## barium yttrium rhodium oxide Ba2YRhO6 (Fm-3m, cubic)
DFT (r2SCAN) results
C_abs/V of a small sphere in water (400–700 nm): 9.5 μm²/μm³
C_abs/V of a small sphere in water (700–1350 nm): 2.8 μm²/μm³

## LaYIn intermetallic (I4mm, tetragonal)
DFT (r2SCAN) results
C_abs/V of a small sphere in water (400–700 nm): 17 μm²/μm³
C_abs/V of a small sphere in water (700–1350 nm): 5.0 μm²/μm³

## lanthanum ruthenium boride LaRu4B4 (P42/n, tetragonal)
DFT (r2SCAN) results
C_abs/V of a small sphere in water (400–700 nm): 9.5 μm²/μm³
C_abs/V of a small sphere in water (700–1350 nm): 3.7 μm²/μm³

## Ti5Ru3 intermetallic (P4/mmm, tetragonal)
DFT (r2SCAN) results
C_abs/V of a small sphere in water (400–700 nm): 8.2 μm²/μm³
C_abs/V of a small sphere in water (700–1350 nm): 3.8 μm²/μm³

## ZrTi2Co2 intermetallic (Cmc21, orthorhombic)
DFT (r2SCAN) results
C_abs/V of a small sphere in water (400–700 nm): 9.9 μm²/μm³
C_abs/V of a small sphere in water (700–1350 nm): 4.2 μm²/μm³

## CrMnRh2 (P4/mmm)
DFT (r2SCAN) results
C_abs/V of a small sphere in water (400–700 nm): 8.9 μm²/μm³
C_abs/V of a small sphere in water (700–1350 nm): 4.0 μm²/μm³

## Hf2GaAl3 intermetallic (R-3m, rhombohedral)
DFT (r2SCAN) results
C_abs/V of a small sphere in water (400–700 nm): 10 μm²/μm³
C_abs/V of a small sphere in water (700–1350 nm): 3.3 μm²/μm³

## LaMgPt2Al intermetallic (I-4m2, tetragonal)
DFT (r2SCAN) results
C_abs/V of a small sphere in water (400–700 nm): 24 μm²/μm³
C_abs/V of a small sphere in water (700–1350 nm): 4.8 μm²/μm³